Pnnm CaBr2(010) on P63/mmc MoSe2(0001) by r2SCAN+rVV10 with HSE06 band edges -> VBO (CaBr2 relative to MoSe2) -2.54 eV, CBO (CaBr2 relative to MoSe2) 1.94 eV
tetragonal CdCu2GeTe4(1 1 0) slab (space group #121) by r2SCAN+rVV10 (remark: may be polar) -> surface energy σ 0.53 J/m²
I-42d AgGaTe2(110) on R-3 Ba2BiSbO6(10-14), fit 2 by r2SCAN+rVV10 with HSE06 band edges -> VBO (AgGaTe2 relative to Ba2BiSbO6) 0.496 eV, CBO (AgGaTe2 relative to Ba2BiSbO6) -1.15 eV
Fm-3m ZrN(100) on Amm2 BaTiO3(100) by r2SCAN+rVV10 with HSE06 band edges (remark: this method failed a lab check: a barrier's change between two metals on one substrate) -> barrier height Φ_Bn 0.180 eV, barrier height Φ_Bp 3.34 eV
single-layer TiS3 supported on ZrTe2 by r2SCAN+rVV10 -> work per unit area to rigidly separate the interface 0.290 J/m², equilibrium interlayer distance d_eq 3.40 Å, work function Φ of the contact 5.03 eV, VL shift on addition of the two-dimensional layer 0.0838 eV
Pd (111)/As (0001) interface by r2SCAN+rVV10 -> work of separation 2.21 J/m², minimum interfacial distance 2.33 Å, work function difference (Pd minus As) 0.892 eV
AlSb (110)/MgO (100) interface, lattice match 2 by r2SCAN+rVV10 -> work of separation 0.403 J/m², minimum interfacial distance 1.88 Å, interface dipole 1.78 eV
Fd-3m NdPt2(110) on Fm-3m CeO2(110) by r2SCAN+rVV10 (remark: this method failed a lab check: work of separation) -> work of separation 2.23 J/m²